First-principles data

PET-OMAD-S (machine-learned potential) gives Ga4PN3 in Cm an E_form of -0.1 eV per atom.

DFT-r2SCAN predicts that Ag₄BrCl₃ in Pm3̄m, no. 221 has an E_form of -0.6 eV per atom.

PET-OMat-S (machine-learned potential) gives Ga3B3AsSb5 in Cm an E_form of 0.2 eV per atom.

DFT (LDA) predicts that CdMg3ZnTe5 in Pm (remark: doubtful: it includes the strain energy of another functional's geometry) has an E_form of -0.6 eV per atom.